DFT results

Calculations on Kr (Fm-3m, #225) (pressurized to 1.5 GPa) with B3LYP yield a computed band gap of 9.01 eV. When Kr (solid) at ambient pressure is measured, the band gap is 11.6 eV (between occupied and unoccupied single-particle bands).

With HSE06, we obtain for Sn2ZnO3 (P21/m, #11) a computed band gap of 1.31 eV.

Calculations on Nb2WVSe8 (Cmmm, #65) with HSE06 yield a computed band gap of 0.00 eV.

Calculations on C26H8Br2F14N2O4 (P-1, #2) with HSE06+D3(BJ) yield a computed band gap of 2.51 eV.

Calculations on Ga4Se3S (Cm, #8) (Cm site ordering, fraction of unlike pairs = 44%) with HSE06+D3 yield a computed band gap of 2.07 eV.

With rVV10, we obtain for C14H14Cl2N2O4Pt (C2/c, #15) (pressurized to 4.5 GPa) a computed band gap of 2.03 eV.

With optB86b-vdW, we obtain for N-Nb2O5 a computed band gap of 1.90 eV. When Nb2O5 (phase not stated) is measured, the band gap is 3.4 eV (approximate).

With HSE06, we obtain for Pb2Cd2SSe3 (Cm, #8) (pressurized to 3 GPa) a computed band gap of 0.99 eV.

Calculations on Ti4GeSSe9 (Cm) with r2SCAN+D3(BJ) yield a computed band gap of 0.00 eV.

Calculations on AgAuAl2O4 (C2, #5) with HSE06+D3 (remark: doubtful: it relaxed to a cell whose proportions differ from the given one's by over 8%) yield a computed band gap of 3.12 eV.

With r²SCAN, we obtain for Rh2AlIn (P-3m1, #164) a computed band gap of 0.00 eV.

With rSCAN, we obtain for CoPt2Pd5 (I4/mmm, #139) (ferromagnetically ordered) a computed band gap of 0.00 eV.

With revPBE0, we obtain for CdMnSSe (Pmm2) (spins alternating (010) planes) a computed band gap of 2.90 eV.

Calculations on BaNiCl6 (R-3m) (at 2 GPa) with HSE06 yield a computed band gap of 0.90 eV.

Calculations on Ir2GaB (Cmcm) with rSCAN yield a computed band gap of 0.00 eV.

With TPSS, we obtain for SnC (P63mc, #186) (under uniaxial strain of +1.6% in the [11-20] direction, other dimensions fixed) a computed band gap of 0.58 eV.